Calculated properties

Q: What does transition-state theory on r²SCAN+rVV10 give for the reaction AlMe3 → AlMe2* + Me* (AlMe3 = trimethylaluminium) at a full inhibitor layer of acetic acid (bound by AcOH → C2H3O2* + ½ H2; 7.6 per nm²), less one molecule per cell, on clean Ru(0001) surface (10 Pa gas pressure, 1.57 nm² cell) (remark: not checked against measurements; from a constrained structure, not a true saddle; the top may be a constrained point on the way into the layer; with estimated vibrations)?
A: The Arrhenius activation energy for reaction from the adsorbed state (250 °C) is 0.20 eV, the log10 of the pre-exponential factor for the reaction from the adsorbed state in s⁻¹ at 250 °C is 13.1, the log10(k/s⁻¹) from the adsorbed state at 250 °C is 11.2, the log10 of the backward rate constant (s⁻¹) at 250 °C is 1.9 and the lg(rf / s⁻¹) per site, reverse reaction excluded, T = 250 °C is 3.9.

Q: What does r²SCAN with HSE06 band edges give for interstitial Cr in GaInZnO₄ [R3m, #160] (remark: a lower state may be missing; an unsure finite-size correction; the guest may have taken a host atom's site; such peaks were too low in GaN)?
A: The luminescence peak if a centre of charge +4 captures an electron radiatively is 0.77 eV.